DFT results

Crystal, Space group, Theory, Lowest optical-branch frequency at the BZ center (negative for an imaginary mode) [cm⁻¹]
LaCoBC, P4/nmm, DFT (PBEsol), 98.63